1. Zr3Pb [Cmcm]: GGA-PBEsol density of states within about 0.2 eV of the Fermi level 0.783 states/eV per atom, shear modulus (Hill average) 34.75 GPa, Young's modulus (Hill average) 93.94 GPa, Poisson's ratio (Hill average) 0.352, longitudinal speed of sound in a polycrystal 4.096 km/s, transverse speed of sound in a polycrystal 1.960 km/s
2. intermetallic ErAuCu₄ [F4̄3m], +2.4% biaxial strain parallel to (001): HSE density of states within about 0.2 eV of the Fermi level 0.392 states/eV per atom, spin polarisation near the Fermi level -19.00 %, largest spin moment on one atom 3.064 μB
3. MgTi₄AlC₂ (magnesium titanium aluminum carbide) [P6̄m2], at the lattice parameters of MgV₄AlC₂: SOGGA density of states within about 0.2 eV of the Fermi level 0.631 states/eV per atom
4. Ru2AuAl3 [P4/mmm], on the lattice of Ru2CuAl3: r²SCAN density of states within about 0.2 eV of the Fermi level 0.207 states/eV per atom, Drude plasma energy (mean over directions) 5.596 eV, Drude plasma energy (in the basal plane) 6.098 eV, Drude plasma energy (along c) 4.425 eV, resistivity times mean free path, ρλ (mean over directions) 14.05 10⁻¹⁶ Ω m², resistivity times mean free path, ρλ (in the basal plane) 11.70 10⁻¹⁶ Ω m²
5. dicalcium cuprate (Ca₂CuO₃) [Immm], ε = +1.5% along [001], all other strain components zero: GGA-PBEsol density of states within about 0.2 eV of the Fermi level 0.120 states/eV per atom, energy relative to the unstrained cell 2.251 meV/atom, uniaxial stress, positive in tension 3.863 GPa
6. intermetallic TaW₂Mo [Immm]: TM density of states within about 0.2 eV of the Fermi level 0.386 states/eV per atom, mean Fermi velocity 7.622 10⁵ m/s
7. Ta2Si [I4/mcm], +1.2% uniaxial strain along [100]: LDA (VWN) density of states within about 0.2 eV of the Fermi level 0.573 states/eV per atom
8. Al₃InN₃As [P3m1]: optB88-vdW density of states within about 0.2 eV of the Fermi level 0.114 states/eV per atom
9. intermetallic CaAu₂AgZn₂ [P3̄m1]: mBEEF density of states within about 0.2 eV of the Fermi level 0.320 states/eV per atom
10. AlGa₃P₂Sb₂ [P3m1], uniaxial strain ∥ [112̄0]: -1%: optPBE-vdW density of states within about 0.2 eV of the Fermi level 0.052 states/eV per atom, energy relative to the unstrained cell 0.710 meV/atom, uniaxial stress, positive in tension -0.851 GPa
11. intermetallic NiAu [P4/nmm], at a pressure of 4 GPa: r2SCAN+rVV10 density of states within about 0.2 eV of the Fermi level 0.707 states/eV per atom, mean Fermi velocity 3.367 10⁵ m/s, spin polarisation near the Fermi level -61.50 %, largest spin moment on one atom 0.676 μB
12. Ru₂CaSiP [I4mm], at the lattice parameters of SrRu₂SiP: mBEEF density of states within about 0.2 eV of the Fermi level 0.456 states/eV per atom
13. Sc₃Se₂O₂ [C2/m]: N12 density of states within about 0.2 eV of the Fermi level 0.299 states/eV per atom
14. Mg2ZnCu3 [R-3m]: LDA density of states within about 0.2 eV of the Fermi level 0.376 states/eV per atom
15. Y₃InN (yttrium indium nitride) [Pm3̄m], at the lattice parameters of Sc₃InN: AM05+U density of states within about 0.2 eV of the Fermi level 0.283 states/eV per atom
16. La2PdCuGe2 [P-6m2], at 1.5 GPa: optPBE-vdW density of states within about 0.2 eV of the Fermi level 0.673 states/eV per atom
17. intermetallic CaPdGa₆ [P4/mmm]: GGA-PBEsol density of states within about 0.2 eV of the Fermi level 0.260 states/eV per atom
18. BaCaIr₂Ge₆ (barium calcium iridium germanide) [Amm2], at a pressure of 6 GPa: GGA-PBEsol density of states within about 0.2 eV of the Fermi level 0.354 states/eV per atom
19. BaAgCuAs₂ (barium silver copper arsenide) [I4̄m2]: HSE density of states within about 0.2 eV of the Fermi level 0.189 states/eV per atom
20. intermetallic LaAgZnIn [F4̄3m]: HSE density of states within about 0.2 eV of the Fermi level 0.314 states/eV per atom, mean Fermi velocity 9.373 10⁵ m/s
21. intermetallic Y₃Ag₂Al [P3̄m1]: GAM density of states within about 0.2 eV of the Fermi level 0.968 states/eV per atom
22. LaZn₃Ge (lanthanum zinc germanide) [I4mm]: LDA density of states within about 0.2 eV of the Fermi level 0.265 states/eV per atom
23. intermetallic TiNbVW [F4̄3m], +1.5% biaxial strain parallel to (001): r2SCAN+rVV10 density of states within about 0.2 eV of the Fermi level 1.607 states/eV per atom, mean Fermi velocity 3.819 10⁵ m/s, energy relative to the unstrained cell 5.571 meV/atom, mean in-plane stress, positive in tension 3.722 GPa
24. Pt₃TeS₃Se₂ [Cm]: r2SCAN+D3(BJ) density of states within about 0.2 eV of the Fermi level 0.116 states/eV per atom
25. intermetallic SrZn₃Al [I4mm]: LDA density of states within about 0.2 eV of the Fermi level 0.477 states/eV per atom
26. Hf₄AgSnN₂ (hafnium silver tin nitride) [P6̄m2]: r2SCAN+rVV10 density of states within about 0.2 eV of the Fermi level 0.351 states/eV per atom
27. Ni3Al [I4/mmm]: r²SCAN density of states within about 0.2 eV of the Fermi level 1.291 states/eV per atom, mean Fermi velocity 1.797 10⁵ m/s
28. SrLaZn3In [P3m1]: HSE density of states within about 0.2 eV of the Fermi level 0.482 states/eV per atom, shear modulus (Hill average) 25.09 GPa, Young's modulus (Hill average) 62.61 GPa, elastic constant C11 95.48 GPa, elastic constant C12 23.26 GPa, elastic constant C13 23.58 GPa
29. intermetallic Ti₃TaIn₂ [P4/mmm]: HISS density of states within about 0.2 eV of the Fermi level 0.334 states/eV per atom
30. CuAg₂SbTe₄ [I4̄2m]: HSE density of states within about 0.2 eV of the Fermi level 0.058 states/eV per atom, shear modulus (Hill average) 15.38 GPa, Young's modulus (Hill average) 41.06 GPa, elastic constant C11 53.08 GPa, elastic constant C12 34.30 GPa, elastic constant C13 35.51 GPa
31. HfTaW₂C₄ (hafnium tantalum tungsten carbide) [Cmmm]: WC density of states within about 0.2 eV of the Fermi level 0.359 states/eV per atom
32. intermetallic NiAuIn₂ [P3̄m1]: r²SCAN density of states within about 0.2 eV of the Fermi level 0.402 states/eV per atom, mean Fermi velocity 8.940 10⁵ m/s